Compound & Symmetry & Functional & Result \\
\hline
CH3EuO7S & #78 & r2SCAN+rVV10 & europium site moment 5.98 Bohr magnetons \\
FeSb2F8 & #2 & r2SCAN+U+rVV10 & elastic stiffness constant C24 -8.9 GPa; elastic stiffness constant C25 2.5 GPa; elastic stiffness constant C26 -18.3 GPa; elastic stiffness constant C34 -19.6 GPa; elastic stiffness constant C35 -15.1 GPa; elastic stiffness constant C36 -9.2 GPa \\
Pb4LuSb3O13 & #160 & r²SCAN & formation energy -1.81 eV/atom \\
FePd3 & #59 & r²SCAN & DOS at EF 0.42 per eV per atom \\